Within r2SCAN meta-GGA, Ni5Rh4Cu (space group C2/m, monoclinic) is found to have a net spin moment of 0.77 μB per atom.

Within r2SCAN meta-GGA, CsSeO2Cl (space group P21/m) is found to have a cesium 5p occupation number per atom of 6.0, a band center ε_5p − E_VBM of occupied Cs states of -6.11 eV, a selenium 4p occupation number per atom of 2.3, a band center ε_4p − E_VBM of occupied Se states of -4.43 eV, a chlorine 3p occupation number per atom of 5.5 and a band center ε_3p − E_VBM of occupied Cl states of -1.46 eV.